Computed values

Task: estimate the RPBE result for ScN (Fm-3m) (in tension along [100], other stresses relaxed) (remark: past the first instability in r2SCAN).
Answer: true tensile stress (at 20% tensile strain) 19.3 GPa, true tensile stress (at 22.5% tensile strain) 19.0 GPa and true tensile stress (at 25% tensile strain) 18.5 GPa

Task: estimate the PBEsol result for Mo$_\text{i}$ in monoclinic Al$_{8}$Mo$_{3}$ (C2/m) (lattice parameter β = 101 deg) (remark: the same calculation in r2SCAN missed its lab check on diffusion in compounds; its lowest form is Mo on Al's site plus Al interstitial; a lower path may exist; the path runs obliquely to this direction).
Answer: migration barrier (along c) 0.85 eV, activation energy of diffusion, formation plus migration (along c, stoichiometric crystal at 300 °C) 6.16 eV and saddle-point energy relative to the unreconstructed defect (along c) 0.58 eV

Q: What does ωB97X-D3(BJ) give for the gas-phase reaction Hf(NH$_{2}$)I$_{3}$ + NH$_{3}$ → Hf(NH$_{2}$)$_{2}$I$_{2}$ + HI?
A: The activation entropy at 298 K and 1 bar (from separated reactants, singlet path) is -167.2 J/(mol K) and the zero-point contribution to the activation enthalpy (from separated reactants, singlet path) is -7.6 kJ/mol.

Task: estimate the r2SCAN+rVV10 result for the etch step (*O)3SiF + H2O(g) → (*O)2SiF(OH) + *OH (H2O breaking the Si-O back bond) on amorphous SiO$_{2}$ with a free OH density of 1.4 nm⁻² (reacting Si: initial d(Si-F) = 1.58 Å, d(Si-O) = 1.63, 1.63, 1.65 Å, 1.65 Å bond broken, 1.45 nm² supercell) (remark: one patch of a glass that a learned potential made; one site of one small amorphous model; the surface is metastable, as it has a lower form).
Answer: length of the new Si-O bond in the product 1.62 Å and length of the new O-H bond in the product 0.96 Å

Task: estimate the r2SCAN ΔSCF on r2SCAN+rVV10 geometries result for a Br atom (bonded to 2 Zn of the surface) of reacted HBr (split into Br (on Zn) and H (on O)) on clean wurtzite ZnO(10-10) (at a coverage of 0.75/nm²) (remark: not checked against measurements; other products may be lower).
Answer: core-level Br 3d5/2 binding-energy shift (relative to Br bonded to H in gaseous HBr) -3.21 eV, initial-state part of the Br 3d5/2 shift (relative to Br bonded to H in gaseous HBr) -0.74 eV and final-state (screening) part of the Br 3d5/2 shift (relative to Br bonded to H in gaseous HBr) -2.47 eV

Task: estimate the RPBE on r2SCAN+rVV10 geometries result for the short-circuited TiN(111)/Pca2_1-Hf$_{0.5}$Zr$_{0.5}$O$_{2}$(001)/TiN(111) heterostructure with each electrode terminated by its Ti plane (8 cation planes thick, ordered alloy, rock-salt TiN strained to fit the film, abrupt single-domain model, polarization counted from cubic fluorite, with 1/2 O removed and 1/2 F added for each outermost cation at its top interface, polarized away from the top interface) (remark: not checked against measurements; the film became distorted at an interface; the reference film became distorted at an interface).
Answer: shift of the top interface's electron barrier from the stoichiometric interface's 0.00 eV

Task: estimate the r2SCAN+rVV10 result for one He atom in amorphous MgSiO3 (at one cell's bottleneck, in a ring of 2 Mg, 3 Si and 5 O atoms, centred 1.82 Å from the nearest atom of the undisturbed glass, closest contact He to Mg 1.88 Å, at the transition state) (remark: a learned potential made the glass).
Answer: harmonic wavenumber of the guest with the glass held still (highest mode) 590 cm-1 and harmonic wavenumber of the guest with the glass held still (2nd highest mode) 540 cm-1

Task: estimate the HSE06 (relaxed in HSE06) result for oxygen vacancy (V_O) in amorphous InGaZnO$_{4}$ quenched at 270 K/ps (remark: a learned potential made the glass; not checked against measurements).
Answer: standard deviation over sites of the lowest single-hop barrier (charge +2, the vacancy moves) 0.27 eV

Task: estimate the r2SCAN result for the recoil ejection of RuH from the surface of Ru(0001), with a full layer of H in fcc hollows (whole-group outward normal kick of RuH (shared ligands counted), surface bonds 9 Ru-Ru + 2 Ru-H + 2 H-Ru, Ru depth 1.04 Å below the highest atom, 1.01 nm² cell at 0 K).
Answer: mean Bader charge of the H bonded to it (before the kick) -0.21 e and mean Bader charge of the Ru bonded to it (before the kick) 0.13 e

Task: estimate the r2SCAN result for a Ga atom (bonded to 4 O at 1.81 to 1.94 Å) in amorphous ternary oxide containing indium and gallium in a mole ratio of 1 to 5 (quenched sample no. 7, free of defects) (remark: such values missed their lab check; a learned potential made the glass).
Answer: quadrupole coupling C_Q of ⁷¹Ga 16.8 MHz and field-gradient asymmetry η 0.71

Task: estimate the G0W0 from r2SCAN + r2SCAN+rVV10 relaxation energies result for Pd$_\text{Sb}$ in stibnite antimony(III) sulfide (Wyckoff position 4c, coordinated by 5 S at an average distance of 2.70 Å) (remark: less sure for a partly filled d or f shell; not converged with the cell's size; not checked against measurements).
Answer: transition level above valence band (+1/0) 0.36 eV, transition level above valence band (0/-1) 0.73 eV and transition level above valence band (-1/-3) 1.31 eV

Q: What does r2SCAN give for Pt$_\text{i}$ in tetragonal ZrSiO$_{4}$ (zirconium(IV) silicate) (I4$_{1}$/amd)?
A: The distance from the Pt atom to its nearest neighbour, Si (charge -3) is 2.21 Å and the distance from the Pt atom to its nearest neighbour, Si (charge -4) is 2.33 Å.

Task: estimate the DD-PBE0 on HSE06 geometries result for Nb$_\text{Si}$ in beta-trisilicon tetranitride (charge 0, spin 1/2, about Cs symmetry, nucleus: Si with 4 N at 1.73 to 1.75 Å, 4.58 Å from the atom with the most spin) (remark: the isotropic part lacks core polarization).
Answer: isotropic ²⁹Si hyperfine coupling a -9.86 MHz and axial ²⁹Si hyperfine coupling b (A∥ = a + 2b) -0.77 MHz

Task: estimate the r2SCAN with half a core hole result for an O atom (neighbours Ga at 1.86 Å (which has 4 O), Ga at 1.90 Å (5 O), In at 2.07 Å (5 O); 3.8 Å from the defect) at an O vacancy (charge 0; the missing O was bonded to 1 In and 2 Ga; nearest metals Ga at 1.7 Å, In at 1.8 Å, Ga at 2.4 Å, Ga at 3.4 Å and Ga at 3.4 Å) in amorphous In-Ga oxide (In:Ga = 1:2) (1 eV broadening, energy scale calibrated to ZnO's measured peak) (remark: not checked against measurements; a learned potential made the glass; it may ionize in a larger cell).
Answer: peak cross-section of the O K-edge absorption (the only peak) 1.37 Mb

Task: estimate the optB88-vdW//rev-vdW-DF2 result for the SiH$_{2}$I$_{2}$* → SiHI$_{2}$* + H* step on Si-terminated CoSi$_{2}$(111) at an N,N'-diisopropylacetamidinate (iPr-amd) precoverage of 1.3 nm⁻² (1.49 nm² cell, iPr-amd: N,N'-diisopropylacetamidinate) (remark: not checked against measurements).
Answer: reaction energy (each species adsorbed separately) -0.82 eV

Q: What does HSE06 give for the Si$_\text{Hf}$–W$_\text{Hf}$ complex in m-hafnium dioxide (charge -2, spin 1, about C1 symmetry, nucleus: O with 3 Hf at 2.07 to 2.12 Å, 3.84 Å from the atom with the most spin) (remark: may be spin-contaminated)?
A: The principal ¹⁷O hyperfine value (smallest in size) is 20.3 MHz, the principal ¹⁷O hyperfine value (middle in size) is 20.8 MHz, the principal ¹⁷O hyperfine value (largest in size) is 28.0 MHz and the core-polarization part of the isotropic ¹⁷O hyperfine coupling is -1.46 MHz.

Q: What does PW6B95-D3(BJ)//ωB97X-D3(BJ) give for the W(CH$_{3}$O)$_{2}$Br$_{3}$···CH$_{3}$OH precursor complex on the gas-phase protolysis pathway to W(CH$_{3}$O)$_{3}$Br$_{2}$ + HBr (S = 1/2) (remark: not checked against measurements; strong spin-orbit coupling is left out)?
A: The enthalpy at 298 K relative to the separated reactants is -89.7 kJ/mol.

Q: What does r2SCAN on HSE06 geometries give for the N$_\text{O}$–Zn$_\text{Ga}$ complex in β-gallia (C2/m) (charge +3, spin 1/2, on the Ga site with 4 O at a mean 1.84 Å and the O site with 3 Ga at a mean 1.91 Å, about Cs symmetry, nucleus: O with 3 Ga at 1.81 to 1.95 Å, 3.04 Å from the atom with the most spin) (remark: in a test radical the isotropic part was over 25% off the all-electron value)?
A: The isotropic ¹⁷O hyperfine coupling a is -5.02 MHz and the axial ¹⁷O hyperfine coupling b (A∥ = a + 2b) is -1.93 MHz.

Task: estimate the HSE06 result for the C$_\text{O}$–N$_\text{O}$ complex in baddeleyite (zirconium oxide) (charge 0, spin 1/2, on the O site with 4 Zr at a mean 2.21 Å and the O site with 3 Zr at a mean 2.09 Å, about C1 symmetry, nucleus: Zr with 6 O at 2.08 to 2.21 Å and 1 C at 2.46 Å, 3.04 Å from the atom with the most spin) (remark: this charge is never the stable one).
Answer: net f spin on the atom (in its PAW sphere) 0.001 electrons

Q: What does DD-r2SCAN give for the F$_\text{C}$–V$_\text{C}$ complex in 4H-carborundum (one C(h) and one C(k) site, total magnetic moment 0 μB in charge state +1 and 1 μB in charge state 0, metastable configuration for charge 0) (remark: it has rearranged away from the named sites; such values missed their lab check)?
A: The emission width at 0 K (electron capture at charge +1) is 0.38 eV and the emission width at 0 K (hole capture at charge 0) is 0.40 eV.

Task: estimate the LC-ωPBE-D3(BJ)/SMD//B3LYP-D4 result for Al-P bond oxidation in an aqueous medium with H$_{2}$O$_{2}$ as the oxidizing agent (AlP represented by an Al(OH)$_{2}$(H$_{2}$O)-PH$_{2}$ cluster) (stepwise oxidation mechanism, 3 additional explicit waters, etchant concentration 1 mol/L) (remark: this method missed its lab check; the change with temperature is unreliable; B3LYP-D4 and ωB97M-V disagree, so the saddle may be misplaced; the metal has fewer neighbors than in many solids, so may react far more easily than its film; the metal may hold too few waters; ωB97M-V's barriers on metals are below measured ones).
Answer: log10 of the Eyring rate per bond in s⁻¹ (80 °C, 1 mol/L of etchant) -1.5

Q: What does B3LYP-D4/C-PCM give for the third transition state in the aqueous cleavage of the Si-N bond of Si(NH2)F2-NHSiH3 (a cluster model of silicon nitride) by HF with HCl (3 further explicit waters, etchant at 1 mol/L, its parts already together, associative path; at this point: Si-O forms)?
A: The Si-N distance (bond to the leaving group) is 1.890 Å, the magnitude of the imaginary frequency is 75 cm-1, the Si-O distance (forming bond) is 3.053 Å and the angle between the forming bond and the bond to the leaving group is 105 degrees.

Q: What does r2SCAN+rVV10 give for an O atom (bonded to H, and to 4 Cu of the surface) of intact adsorbed OH on bare Cu(100) (coverage 0.99 per nm²)?
A: The bond length O-H is 0.97 Å, the bond length O-Cu (to the surface) is 2.14 Å and the height above the adsorbate-free surface's top heavy atom is 1.2 Å.

Q: What does r2SCAN give for Ca diffusion via vacancies in tetragonal Ru$_{2}$Al$_{3}$ (I4/mmm) (substitutional on the Al site, paired with an Al vacancy, chemical potentials limited by the elemental phases or spontaneous vacancy formation, competing compounds neglected) (remark: this method missed its lab check; an upper bound; diffusion in real samples may be far faster)?
A: The activation energy of diffusion with equilibrium vacancies (Ru-rich) is 3.10 eV and the activation energy of diffusion with equilibrium vacancies (Al-rich) is 4.37 eV.

Task: estimate the r2SCAN+rVV10 result for a gain peak (mostly the symmetric B-H stretch of BH2 bonded to C and Si) in the infrared difference spectrum (after less before, reacting groups only, field normal to the surface, 20 cm-1 line width) of the step BH3(g) → BH2* + H* (at the two atoms of one dimer (bare Si and bare C)) on (2×1) reconstruction of clean Si(001) (cell area 2.4 nm²) (remark: not checked against measurements; the product may have lower forms).
Answer: infrared intensity gained (per cell, as that of one line of the same height) 26 km/mol

Q: What does PBE0-D3(BJ)/SMD//B3LYP-D4 give for the wet chemical oxidation of the Ge-Si bond in SiGe (cluster model Ge(SiH$_{3}$)$_{2}$(OH)-SiH$_{3}$) by ClO⁻ in water (stepwise oxidation mechanism, 3 additional explicit waters, etchant concentration 1 mol/L) (remark: this method missed its lab check; the change with temperature is unreliable; only the oxidant's O transfer was searched, and its Cl transfer may be much faster; ωB97M-V's barriers for Ge and SiGe are far above those from measured etch rates)?
A: The log10 of the Eyring rate per bond in s⁻¹ (80 °C, 1 mol/L of etchant) is 5.3.

Task: estimate the transition-state theory on RPBE result for a single Ta atom adsorbed on Ni(100) (remark: the same calculation in r2SCAN+rVV10 missed its lab check on barriers; the prefactor is assumed, and may be tenfold off).
Answer: rate per path of exchange with a surface atom (25 °C) 0.0048 s⁻¹, rate per path of exchange with a surface atom (100 °C) 4.3 s⁻¹, rate per path of exchange with a surface atom (250 °C) 10000 s⁻¹ and rate per path of exchange with a surface atom (400 °C) 730000 s⁻¹

Q: What does RPBE on r2SCAN geometries give for Rh$_\text{i}$ in hexagonal Ti$_{2}$AlC (P6$_{3}$/mmc) (remark: not checked against measurements)?
A: The solution energy (against bulk Rh) is -0.15 eV.

Task: estimate the LC-ωPBE-D3(BJ)/SMD//B3LYP-D4 result for acidic Si–O hydrolysis (cluster: Si(OSiH$_{3}$)(OH)$_{2}$-OH, model for: SiO$_{2}$, etchant: aq. H$_{3}$O⁺) (associative pathway, 3 additional explicit waters, etchant concentration 1 mol/L) (remark: this method missed its lab check; the change with temperature is unreliable; probably too high, as the hydronium must stay beside the bond).
Answer: log10 of the Eyring rate per bond in s⁻¹ (80 °C, 1 mol/L of etchant) 0.5 and log10 of the Eyring rate per bond in s⁻¹ (160 °C, 1 mol/L of etchant) 0.9

Q: What does PBEsol ΔSCF on HSE06 geometries give for a Si atom (bonded to 3 O at 1.59 to 1.63 Å and 1 Si at 2.39 Å; 1.1 Å from the defect's centre; 4.2 Å into the amorphous SiO2 from the interface) at an O vacancy (charge 0; 3.1 Å into the amorphous SiO2 from the interface) in a stack of 4H-SiC(11-20) with an overlayer of SiO$_{2}$ (remark: atoms' shifts narrowly missed their lab check; one small model of the interface; the frozen core made Si's shifts 12% too large in test molecules; includes this model's interface dipole)?
A: The core-level Si 2p binding-energy shift (relative to the mean line inside the 4H-SiC without the defect) is 1.69 eV, the initial-state part of the Si 2p shift (relative to the mean line inside the 4H-SiC without the defect) is 0.61 eV and the final-state (screening) part of the Si 2p shift (relative to the mean line inside the 4H-SiC without the defect) is 1.08 eV.

Task: estimate the RPBE//r2SCAN+rVV10 result for the reaction Ba* + 2 F* + 2 Ga(NMe2)3(g) → Ba vacancy + Ba(NMe2)2(g) + 2 GaF(NMe2)2(g) at a top Ba atom (originally bonded to 7 F) on BaF$_{2}$ (111) surface (1.48 nm² surface cell) (remark: r2SCAN+rVV10 missed its lab check on which materials etch).
Answer: overall reaction energy per atom removed 5.90 eV

Task: estimate the r2SCAN+rVV10 result for the reaction Si-OH + HBr → Si-Br + H2O of one molecule with one Si-OH bond in SiO$_{2}$ glass with six Si atoms per OH group (represented by Si$_{36}$O$_{75}$H$_{6}$) (at one 1.62 Å bond picked for a low transition state, with the attacked Si bonded to 4 O, and the leaving O to 1 H and 1 Si at an angle of 124° to the bond, at the transition state) (remark: the glass is a bond-switching model).
Answer: Bader charge of the attacked Si 3.20 e, Bader charge of the leaving O -1.42 e, Bader charge of the molecule's Br -0.67 e and Bader charge of the transferred H 0.67 e